Calculated properties

ordered Sr₁.₅Ca₀.₅Mg (space group P4/mmm, No. 123) was studied in PBEsol, where its average volume per atom equals 38.9 A^3/atom.